Simulation summary

Mg$_8$Bi intermetallic (I4/mmm), (100) face, thickness t = 9.7 Å by HSEsol+SOC => DOS within ~0.2 eV of E$_F$ 0.393 states/eV per atom
barium uranium silver sulfide (Ba$_3$UAgS$_6$) (R$\bar{3}$c), Pa$_{\mathrm{U}}$, 1 out of 4 by HLE16 => net μ$_{spin}$ per cell 2.997 μB, highest spin magnetic moment among all atomic sites 1.945 μB
Sr3InO (Pmma), neutral O vacancy, 30-atom cell by SOGGA => DOS within ~0.4 eV of E$_F$ 0.649 states/eV per atom
LiFeHf2O6 (R3) by TPSSh => calculated energy band gap 2.6 eV